At the optPBE-vdW level, TlSe-type InGaSe2 (+3.6% equibiaxial strain in (001), other strain components zero) shows a strain energy per atom of 10.85 meV per atom and a half-trace of the in-plane stress tensor (compression negative) of 1.707 GPa.